Simulation summary

When Cs₉K₃Fe₂W₄O₂₄ (P3̄m1) is calculated with r2SCAN+U, the volume is 21 Å³ per atom.